Formula; Symmetry; System; Functional; Remark; Pair binding energy (negative = bound) [eV]
TaMo3Se7Cl; No. 1; intermediate defect pair; PET-MAD-S 1.6 (machine-learned potential); doubtful: it includes the strain energy of another functional's geometry; 0.299
Ba7LaBi2Se4; No. 1; intermediate defect pair; WC; doubtful: it includes the strain energy of another functional's geometry; -0.051
Na6Np2O7N; No. 65; two dopants in close proximity; MS-B86bl; doubtful: it includes the strain energy of another functional's geometry; -0.021
Hg3Zn5FeSe9; No. 143; distant pair; r2SCAN+rVV10; doubtful; 0.103
PdPt11Te6; P1; close pair; PBEsol; doubtful: the cells may differ in a second way, such as a distortion that only some of them made, so their differences needn't come from the stated change; 0.165
In7FeSe8; No. 8; distant pair; rVV10; doubtful; -0.273
Al21Si2P10As9; P1; middle pair; HSE06; doubtful: it includes the strain energy of another functional's geometry; -0.173
Sr4Pd6Cu2SnSb7; Imm2; far pair; HSE06; doubtful: it includes the strain energy of another functional's geometry; -0.053
Ni5SbGe2S8; P-42m; middle pair; SevenNet-0 (machine-learned potential); -; -0.541
Pt7SbS8; No. 5; two dopants in close proximity; N12; doubtful: it includes the strain energy of another functional's geometry; -0.946
Hf7Nb12Mo2W7C21; No. 146; distant pair; HSE06; doubtful: it includes the strain energy of another functional's geometry; 1.014
Ga6AlCN6; No. 20; distant pair; PBEsol; doubtful; -0.052
Sc4Cu4PO7; No. 187; intermediate defect pair; PBEsol; doubtful; 2.631
Ta9MoNb2C6; No. 156; intermediate defect pair; HSE06; doubtful: it includes the strain energy of another functional's geometry; -0.118
La8Sb2Se5S; No. 8; distant pair; optPBE-vdW; doubtful: it includes the strain energy of another functional's geometry; 0.032
Ru10CuRh5Pt4; Pm; close pair; PET-OMat-S (machine-learned potential); -; -0.018
Fe5AgGe2; P-4m2; middle pair; PBEsol; doubtful; -0.431
Ge14Sb2Se19; No. 1; two dopants in close proximity; BEEF-vdW; doubtful: it includes the strain energy of another functional's geometry; -1.225
Mg19Sn2In3; No. 1; intermediate defect pair; r²SCAN; doubtful: the reference from which the result counts may be unsound; -0.003
V4SO7; No. 8; distant pair; MACE-MPA-0 (machine-learned potential); -; -0.584
Al4GaB7P12; No. 8; two dopants in close proximity; PET-MAD-S 1.6 (machine-learned potential); -; -0.474
Ta2Sn4Pt2PSe15; No. 156; distant pair; r2SCAN+rVV10; doubtful: the reference from which the result counts may be unsound; 0.319
Be2Cu4Sn2PS7; No. 44; two dopants in close proximity; PET-MAD-S 1.6 (machine-learned potential); -; 0.293
Sc2Co7NiAl2; No. 4; intermediate defect pair; optPBE-vdW; doubtful: it includes the strain energy of another functional's geometry; 0.023
Mg7ReP4N12; P1; close pair; TM; doubtful: it includes the strain energy of another functional's geometry; -2.398
Ga4B4P5TeSb2; P1; close pair; PBEsol; doubtful: the reference from which the result counts may be unsound; 0.192
Zr6Ni2Si5Ge; No. 1; two dopants in close proximity; mBEEF; doubtful: it includes the strain energy of another functional's geometry; -0.018
Pd8Te7Cl; No. 8; two dopants in close proximity; PBEsol; doubtful; -0.134
BeZn8Te9; Cm; middle pair; PBEsol; -; -0.047
Mg7PdC4; No. 227; distant pair; HSE06; doubtful: it includes the strain energy of another functional's geometry; -0.973
K4Y2Sb2Se7I; Cm; far pair; mBEEF; doubtful: it includes the strain energy of another functional's geometry; -0.637
Co7Al11Ge; No. 1; intermediate defect pair; PET-OMAD-S (machine-learned potential); -; 0.213